Computed values

Q: What does r²SCAN+rVV10 give for one HF molecule in compacted amorphous SiO2 (most stable site in a single supercell, center 2.6 Å from the nearest unperturbed host atom, shortest guest–host distance d(H–O) = 1.85 Å, static) (remark: the glass is a bond-switching model)?
A: The harmonic wavenumber ν̃ of the highest-frequency guest mode in a rigid glass matrix is 3750 cm-1, the guest harm. vib. freq. (2nd highest, glass fixed) is 570 cm-1, the 3rd highest harmonic vibrational wavenumber of the guest in the rigid glass is 480 cm-1, the ω_harm of the guest (4th highest mode, fixed host) is 190 cm-1, the ω_harm of the guest (5th highest mode, fixed host) is 140 cm-1 and the ω_harm of the guest (6th highest mode, fixed host) is 70 cm-1.